Formula & Symmetry & System & Functional & Density of states within about 0.4 eV of the Fermi energy [states/eV per atom] & Largest on-site spin moment [Bohr magnetons] & experiment \\
\hline
MnPd & #123 & +1.5% uniaxial strain along [001], other dimensions held & rSCAN & 0.373 & 4.040 & unstrained MnPd (CuAuI type, P4/mmm): ordered moment = 4.4 μB (for Mn, 298 K, neutron diffraction) \\